Computed values

BeCdGeS₂O₂ (space group C2); AFQMC; atomisation energy per atom: 4.256 eV per atom
SrSe2 (space group C2/c); AFQMC; atomisation energy per atom: 3.849 eV per atom